First-principles data

## Nb2W2MoC5 in No. 156, neutral vacancy on the molybdenum sublattice, 40-atom cell
DFT (PBEsol) results
density of states within about 0.4 eV of the Fermi level: 0.403 states/eV per atom

## ordered CdI0.25Br1.75 in No. 6
MS-PBEl results
remark: doubtful: it includes the strain energy of another functional's geometry
energy of mixing from CdBr2 and CdI2 in the R-3m structure: 2.770 meV/atom

## Ca3Sb2S4Te2 in No. 166, arsenic at the sulfur position (next to 3 Ca and 3 Sb), 1 in 16
BEEF-vdW results
remark: doubtful: the moment doesn't fit the electron count, so bands are partly filled on this k-mesh
net spin moment of the cell: 0.864 μB
largest spin moment on one atom: 0.133 μB

## In3AsSb2 in No. 1
HSE06 hybrid DFT results
density of states within about 0.4 eV of the Fermi level: 0.320 states/eV per atom

## PdCu2 in No. 139, (001)-oriented surface, 13.4 Å film
DFT (PBEsol) results
work function: 4.6 eV

## Cd3Zn4Te7 in No. 160
BLYP results
remark: doubtful: it includes the strain energy of another functional's geometry
formation energy: -0.5 eV per atom

## ScCu3Ga2 in P63/mmc, (10-10) surface, 7.2 Å film
r2SCAN meta-GGA results
surface energy: 1.5 J/m²

## chalcopyrite CdSnAs2 in No. 122, iron at the cadmium position, 1 in 8
HSE06 hybrid DFT results
substitution energy: 0.3 eV